Computed values

Hf2MnFeIr2Al2 (space group P-4m2) | DFT-r2SCAN | heat of formation -0.70 eV per atom
Sr2Pd6AsTe (space group Pmmn) | DFT-r2SCAN | heat of formation -0.71 eV per atom
Cr3S4 (space group P63/m) | DFT-r2SCAN | heat of formation -0.96 eV per atom [lab value: Cr3S4 (brezinaite, C2/m): formation enthalpy = -599.2 kJ/mol (298.15 K)]
Mn3Pt12Sb (space group P4/mmm) | DFT-r2SCAN | heat of formation -0.43 eV per atom
NiAu2GaO4 (space group P-3m1) | r2SCAN+U | heat of formation -1.09 eV per atom
AuRuF6 (space group R-3) | DFT-r2SCAN | heat of formation -1.60 eV per atom
C14H15N3S (space group P-1) | r2SCAN+rVV10 | heat of formation -0.02 eV per atom
C2H4N4O (space group P21/c) | r2SCAN+rVV10 | heat of formation -0.13 eV per atom
Sc6Ni5Zn (space group Cmmm) | DFT-r2SCAN | heat of formation -0.45 eV per atom
Cu2MgMnS4 (space group I-42m) | DFT-r2SCAN | heat of formation -0.79 eV per atom
US2I2 (space group C2/m) | r2SCAN+rVV10 | heat of formation -1.12 eV per atom
ThCr2Si2-type PrNi2As2 (space group I4/mmm) | DFT-r2SCAN | heat of formation -0.86 eV per atom